{"compound": "NiAl3O6", "space_group": "No. 1", "method": "r2SCAN+U", "formation enthalpy [eV/atom]": -2.75}
{"compound": "Bi3InTe6", "space_group": "P2/m", "method": "r2SCAN+rVV10", "formation enthalpy [eV/atom]": -0.30}
{"compound": "Ge3TaSb23Se43", "space_group": "No. 146", "method": "r2SCAN+rVV10", "formation enthalpy [eV/atom]": -0.21}
{"compound": "CuAuGeSe3", "space_group": "Pna21", "method": "r2SCAN+rVV10", "formation enthalpy [eV/atom]": -0.15}
{"compound": "AgCo2InTe6", "space_group": "No. 4", "method": "r2SCAN+rVV10", "formation enthalpy [eV/atom]": -0.13}
{"compound": "Sr2Zn2TiN4", "space_group": "No. 14", "method": "DFT-r2SCAN", "formation enthalpy [eV/atom]": -0.92}
{"compound": "ZrCO4", "space_group": "No. 2", "method": "r2SCAN+rVV10", "formation enthalpy [eV/atom]": -2.54}
{"compound": "FrAcPo2", "space_group": "P63/mmc", "method": "r2SCAN+rVV10", "formation enthalpy [eV/atom]": -1.49}